Calculated properties

(001)-oriented polar orthorhombic ZrO2 (space group Pca2_1) between short-circuited oxygen-terminated IrO2(100) electrodes (8 cation planes thick, rutile IrO2 strained to fit the film, single domain, polarization counted from cubic fluorite, polarized from bottom to top, with one O moved from the film's outermost layer into the electrode at the bottom interface, one per 80 Å², neutral cell) was studied in r²SCAN+rVV10 (remark: not checked against measurements; an electrode reconstructed; the film didn't stay uniform, so its phase and any polarization are only the starting ones), where its distance between the vacant site and its nearest Zr neighbour in the relaxed structure equals 2.07 Å, its distance between the vacant site and its nearest O neighbour in the relaxed structure equals 2.04 Å, its distance between the vacant site and its nearest Ir neighbour in the relaxed structure equals 1.45 Å, its distance from the moved O to the nearest O (after relaxation) equals 1.36 Å and its relaxed distance from the displaced O to its nearest Ir neighbor equals 1.84 Å.